Simulation summary

Ge(100)-(2×1) slab, one SH plus one H per dimer, every SH on the same row side, etch step (*Ge)2(*GeH)Ge(SH) + H2O(g) + H2O(g) → (*Ge)2(*GeH)Ge(OH) + H2O(g) + H2S(g) (H2O replacing SH, with a second H2O as the proton's relay), starting bond lengths at the Ge site: S 2.26, Ge 2.45, Ge 2.46, Ge 2.50 Å, 1.28 nm² cell by transition-state theory on ωB97M-V//r2SCAN+rVV10 with a CCSD(T) cluster correction (remark: r2SCAN+rVV10 missed its lab check on barriers) => log10 of the rate constant of crossing the barrier in s⁻¹ (from the adsorbed state, 25 °C) -13.5, log10 of the rate constant of crossing the barrier in s⁻¹ (from the adsorbed state, 250 °C) -2.8, log10 of the rate constant of crossing the barrier in s⁻¹ (from the adsorbed state, 600 °C) 2.8
gas-phase silylation MoH2Cp2 + SiH4 → MoH2(SiH3)Cp + CpH by ωB97X-D3(BJ) (remark: an atom bridges the metal and another atom in the product) => Mo-Si distance (new bond in the first product) 2.33 Å, Mo-Si Mayer bond order (new bond in the first product) 1.07, Hirshfeld charge on the Mo in the first product 0.31 e
TaN [P6̄m2, No. 187], I interstitial, I kicks out one N and occupies its site, I2 partial pressure of 1 bar, neglecting compound formation by r2SCAN+rVV10 on rescaled r2SCAN geometries (remark: not checked against measurements; the small cell strains the interstitial, raising its energy) => log10 of the solubility in I atoms per host atom (100 °C) -221.5, log10 of the solubility in I atoms per host atom (400 °C) -125.1, log10 of the solubility in I atoms per host atom (800 °C) -80.4
4H-SiC (P63mc) doped with titanium to 1.3×10²¹ cm⁻³ (2.78% of the carbon sites), periodic array of neutral dopants, site beside 4 Si (quasi-cubic), at the undoped r2SCAN lattice, second-lowest competing form, site symmetry m by r2SCAN (remark: not checked against measurements) => energy relative to the preferred form with site symmetry m 0.80 eV, mean nearest-neighbor distance of Ti 2.351 Å, shortest nearest-neighbor distance of Ti 2.049 Å, longest nearest-neighbor distance of Ti 2.671 Å, displacement of Ti from the lattice site 1.33 Å
clean Si(100)-p(2×2) with buckled dimers, gain peak (mostly the N-C stretch of CH3 bonded to N; the lower in wavenumber of 2 such) in the infrared difference spectrum (after less before, reacting groups only, field normal to the surface, 20 cm-1 line width) of the step Hf(NEtMe)4 → Hf(NEtMe)3* + NEtMe*, simulation cell of 1.2 nm² by r2SCAN+rVV10 (remark: the product may have lower forms) => harmonic wavenumber 992 cm-1
amorphous Si2N2O with 1.7 NH2, 3.4 OH and 3.4 NH per nm², reaction NH2* + MeOH → OMe* + NH3 (surface group's replacement), 1.18 nm² cell by rev-vdW-DF2//r2SCAN+rVV10 (remark: not checked against measurements; its edge-sharing tetrahedra may be unusually reactive; one patch of a glass that a learned potential made) => reaction energy (from the separated reactants to the separated products) -0.35 eV, reaction energy (from the separated reactants to the adsorbed products, before desorption) -0.66 eV, desorption energy of the gaseous product 0.31 eV
α-Al₂O₃ [R3̄c, No. 167], Ga-on-Al substitution complexed with the Cu interstitial, charge +3, spin 1, about C1 symmetry, nucleus: O with 1 Cu at 1.92 Å and 4 Al at 1.92 to 2.12 Å, 1.92 Å from the atom with the most spin by HSE06 => principal ¹⁷O hyperfine value (smallest in size) -3.66 MHz, principal ¹⁷O hyperfine value (middle in size) -3.74 MHz, principal ¹⁷O hyperfine value (largest in size) -48.6 MHz, core-polarization part of the isotropic ¹⁷O hyperfine coupling 11.8 MHz
Al₇BN₈ [Cm, No. 8], W-on-B substitution, ordered phase of the alloy by HSE06 => distance from the W atom to its nearest neighbour, N (charge 0) 2.05 Å, displacement of the W atom from the lattice site (charge 0) 0.28 Å, distance from the W atom to its nearest neighbour, N (charge -1) 2.14 Å, displacement of the W atom from the lattice site (charge -1) 0.29 Å, distance from the W atom to its nearest neighbour, N (charge -3) 2.14 Å, displacement of the W atom from the lattice site (charge -3) 0.27 Å
TaSi2 [P6222], K migration by the vacancy mechanism, on Si's site, paired with a vacancy of Si by optB86b-vdW on r2SCAN geometries (remark: not checked against measurements; activation energies built on it missed their lab check) => migration barrier (along [001]) 2.47 eV, upper bound on the migration barrier (in all three dimensions) 2.51 eV, top of the highest hop in which the guest moves (above the lowest guest-vacancy pair) 2.24 eV
diamond (C), substitutional As impurity complexed with a substitutional Be impurity, charge 0, spin 1/2, about C3v symmetry, nucleus: C with 3 C at 1.52 Å and 1 As at 1.80 Å, 1.8 Å from the atom with the most spin, mean of 3 alike by r2SCAN on HSE06 geometries (remark: in a test radical the isotropic part was over 25% off the all-electron value) => isotropic ¹³C hyperfine coupling a 8.27 MHz, axial ¹³C hyperfine coupling b (A∥ = a + 2b) 2.86 MHz
rutile SnO2 [P42/mnm], Cd on Sn's site, charge 0, spin 1, about D2h symmetry, nucleus: Cd with 6 O at 2.12 to 2.15 Å, part of the defect, 2.15 Å from the atom with the most spin by HSE06 (remark: the isotropic part lacks core polarization) => principal ¹¹¹Cd hyperfine value (smallest in size) 463 MHz, principal ¹¹¹Cd hyperfine value (middle in size) 464 MHz, principal ¹¹¹Cd hyperfine value (largest in size) 485 MHz
4H-SiC [P6₃mc, No. 186], F-on-C substitution complexed with a vanadium-on-Si substitution, 4H polytype, charge state +3, spin-1/2, kk configuration with the C and Si sites both quasi-cubic, near-C1 symmetry by r2SCAN on HSE06 geometries => net spin on all the C atoms 0.02 electrons, net spin on all the F atoms 0.00 electrons, net spin on all the Si atoms 0.05 electrons, net spin on all the V atoms 0.93 electrons
C diffusion along the coincidence interface of Ru(0001) with Ta-terminated WC-type TaN(0001), lattices matched 16:13 by surface cells, in-plane rotation 13.9°, TaN lattice strained to fit by 2.2% and 2.2% by PBEsol (remark: the same calculation in r2SCAN missed its lab check; an idealized interface; metastable, as the host can rebuild around the defect) => energy of the substitutional C above the most stable state of C there 2.87 eV
amorphous In-Ga-Zn oxide (In:Ga:Zn = 2:1:2), In atom (bonded to 4 O and 1 H; to 5 O without the defect; 1.82 Å from the defect) at an O vacancy with one H 2.2 Å away (charge -1; as H on metal; the missing O was bonded to 2 In and 1 Zn; the metals nearest to the vacant site are Zn at 1.7 Å, In at 2.0 Å, In at 2.4 Å, Zn at 2.9 Å and Ga at 3.5 Å) by HSE06 on r2SCAN geometries (remark: such values missed their lab check, which had only other elements; a learned potential made the glass; metals trap two of the electrons, and in HSE06 such forms are almost never as stable as charge +1) => quadrupole coupling C_Q of ¹¹⁵In 281 MHz
antimony at the coincidence-lattice interface of molybdenum (110) with the (0001) face of β-phase Si₃N₄, solute in place of Mo, 1.2 Å away from the interface plane, areal density one solute per 1.05 nm², 15:2 cell matching, rotation angle 19.5°, Si₃N₄ in-plane strains of 3.6% and 1.5% by r2SCAN (remark: not checked against measurements; an idealized interface, with no sites tried inside the Si3N4) => segregation energy from a substitutional site in bulk Mo (negative if bound) -0.39 eV
GaN, Mg-on-Ga substitution complexed with a missing Ga atom, μ_tot(q = +1) = 1 μB, μ_tot(q = 0) = 0 μB by r2SCAN (remark: the spin is unsure; this method missed its lab check) => transition level above valence band (+1/0) 0.60 eV, transition level below conduction band (+1/0) 1.76 eV
monoclinic HfO₂, Mg-on-Hf substitution complexed with a Si-on-Hf substitution, charge -1, spin 1/2, about C1 symmetry, nucleus: Hf with 7 O at 2.00 to 2.26 Å, 2.2 Å from the atom with the most spin by r2SCAN on HSE06 geometries (remark: this charge is never the stable one; the isotropic part lacks core polarization) => isotropic ¹⁷⁷Hf hyperfine coupling a -19.2 MHz, axial ¹⁷⁷Hf hyperfine coupling b (A∥ = a + 2b) -0.63 MHz
monoclinic ZrO2 [P21/c], Ga on Zr's site next to interstitial F, charge -1, spin 1/2, about C1 symmetry by DD-PBE0 on HSE06 geometries (remark: this charge is never the stable one) => net spin on all the F atoms 0.00 electrons, net spin on all the Ga atoms 0.00 electrons, net spin on all the O atoms 1.04 electrons, net spin on all the Zr atoms -0.04 electrons
protolytic cleavage of a ligand from VCl₄ by HN(CH₃)₂ yielding V(N(CH₃)₂)Cl₃ and HCl in the gas phase by transition-state theory with Eckart tunneling on PW6B95-D3(BJ)//ωB97X-D3(BJ) (remark: the same calculation in ωB97M-V missed its lab check on rates) => log10 of the rate constant in cm³ molecule⁻¹ s⁻¹ (100 °C, high-pressure limit) -18.0, log10 of the rate constant in cm³ molecule⁻¹ s⁻¹ (200 °C, high-pressure limit) -17.2, log10 of the rate constant in cm³ molecule⁻¹ s⁻¹ (300 °C, high-pressure limit) -16.6, log10 of the rate constant in cm³ molecule⁻¹ s⁻¹ (400 °C, high-pressure limit) -16.2
zinc-blende InP [F-43m], Cd on In's site next to Si on In's site, charge 0, Cs symmetry, local vibrational mode: the 5th highest of 8 found about its light atoms, mostly of atoms other than the defect's Si, in a phonon gap by r2SCAN (remark: further local modes may be missing) => share of the mode's kinetic energy (on a P 2.28 Å from the defect's Si) 0.53, share of the mode's kinetic energy (on a P 2.31 Å from the defect's Si) 0.14, share of the mode's kinetic energy (on a P 2.32 Å from the defect's Si, the higher in share of 2 such) 0.09, share of the mode's kinetic energy (on a P 2.32 Å from the defect's Si, the lower in share of 2 such) 0.09, share of the mode's kinetic energy (on a nearby Cd) 0.02
F_O defect in a-Ga-Zn-O (Ga/Zn = 1/2), oxygen site, original nearest neighbors: Ga 1.77 Å, Zn 1.90 Å, Zn 1.96 Å by DD-PBE0 (remark: a learned potential made the glass; not checked against measurements; one site in one model) => reaction energy of filling the O vacancy (negative if favourable) (from ½F2, charge 0 when empty and +1 when filled, Fermi level at the conduction band minimum) -3.37 eV, reaction energy of filling the O vacancy (negative if favourable) (from ½F2, charge +2 when empty and +1 when filled, Fermi level at the conduction band minimum) -6.00 eV
excess Ge atom in non-crystalline Ta₂N, optimized from starting points in the largest free-volume pockets, avg. over sites by RPBE on r2SCAN geometries (remark: not checked against measurements; a learned potential made the glass; the glass settled further at some sites) => solution energy (against bulk Ge) -0.17 eV
wurtzite AlN [P63mc], Fe on Al's site, net spin 5 μB at charge 0 and 4 μB at charge -1 by r2SCAN (remark: such values missed their lab check) => emission width at 0 K (electron capture at charge 0) 0.55 eV, emission width at 0 K (hole capture at charge -1) 0.56 eV
alpha-cristobalite SiO₂ (101) surface carrying 4.9 × 10¹⁴ single silanols/cm², band of the Ga-O stretch of O bonded to Ga and Hf (the higher in wavenumber of 2 such; one mode per cell) at the reacting site after the step Hf-O-H* + GaMe3 → Hf-O-GaMe2* + CH4 (earlier: HfCl4 binds at O-H and loses Cl as HCl, then H2O replaces the grafted group's Cl with OH, releasing HCl (three times)), simulation cell of 1.6 nm² by r2SCAN+rVV10 (remark: not checked against measurements; the product may have lower forms) => infrared intensity (per cell, field normal to the surface) 38 km/mol
second transition state in the aqueous cleavage of the P-O bond of PO(OH)2-OPO(OH)2 (a cluster model of phosphosilicate glass) by H3PO4, 3 further explicit waters, etchant at 1 mol/L, associative path; at this point: P-O breaks and H transfer by B3LYP-D4/C-PCM => P-O distance (bond to the leaving group) 2.057 Å, magnitude of the imaginary frequency 143 cm-1
anatase TiO₂ [I4₁/amd, No. 141], Mn-on-Ti substitution, μ_tot(q = +1) = 2 μB, μ_tot(q = 0) = 3 μB by HSE06 (remark: the same atoms are lower as another defect; the spin is unsure; may be a broken-symmetry spin state; the host also self-traps holes; such energies were too low in their lab check) => vertical photoionization energy (hole release from charge +1) 2.07 eV
a-In–Ga–Zn–O with cation ratio In:Ga:Zn = 5:1:6, In atom (bonded to 5 O and 1 H; to 5 O without the defect; 2.01 Å from the defect) at interstitial H (charge -1; as H on metal; nearest metals Zn at 1.6 Å, Zn at 1.9 Å, In at 2.0 Å, Zn at 2.2 Å and In at 3.4 Å) by r2SCAN (remark: not checked against measurements; a learned potential made the glass; usually not the lowest form at this charge; without the cell's charged background, about 0.2 eV higher per unit of positive charge; with the core hole its sign may differ) => initial-state In 1s binding-energy shift (relative to its element's mean in the defect-free film) -0.08 eV, initial-state In 1s binding-energy shift (relative to the same atom without the defect) -0.02 eV
adsorbed WCl₅ on tetragonal WSi₂(112) (Si termination, 5.6 I/nm² preadsorbed), A = 1.24 nm² by r2SCAN+rVV10//rev-vdW-DF2 (remark: the same calculation in rev-vdW-DF2 missed its lab check on clean surfaces; the surface itself rearranges; the layer rearranges into a higher form than its reference, and a lower one may exist; the layer has a lower arrangement that the search missed; may include a further rebuilding of the surface; it binds differently on the clean surface) => change in adsorption energy from the clean surface (positive if weaker) 2.47 eV
wz-AlN:Zn,Mo with 25% Zn and 8.33% Mo as percentages of all cation sites, fully relaxed, one Al₃₂Zn₁₂Mo₄N₄₈ SQS, uniform switching through the layered hexagonal (P6_3/mmc) structure by LDA (remark: not checked against measurements; an electronic state is unsure; a structure has almost no gap, so the k-mesh may be too coarse) => switching barrier 165.0 meV per formula unit, energy of the reversed state relative to the start, with the dopants left in place 18.8 meV per formula unit
2-atom Al nanocluster on a single-layer 1T-HfS₂ nanosheet, most favorable stacked or standing-up configuration by r2SCAN+rVV10 => shortest Al-Al distance within the cluster 2.78 Å, shortest distance to a surface S atom 2.36 Å, net Bader charge on the cluster 1.73 e, net Hirshfeld spin moment on the cluster 0.0 μB, adhesion energy against the free cluster frozen in this shape (positive if bound) 2.46 eV
V_Ge near the interface of SiO₂ on strain-relaxed Si₀.₂₅Ge₀.₇₅(001), Si₀.₂₅Ge₀.₇₅ side of interface 2, d = 3.3 Å, NN = 3 Ge + 1 Si by HSE06 (remark: one site in one model) => net spin moment (charge state +1) 1 μB, shortest distance across the vacancy, Ge-Ge (charge state +1) 2.84 Å, largest Hirshfeld spin of one atom, on Ge (charge state +1) 0.52 μB
Hf/Ti(0001) (single adatom) by r2SCAN+rVV10 (remark: this method missed its lab check on metal adatoms) => adsorption energy from the free atom (negative if bound) -5.297 eV